ZnPb2CdO4 (space group Imm2, no. 44), under 7.5 GPa pressure by HSE => theoretical direct band gap 2.262 eV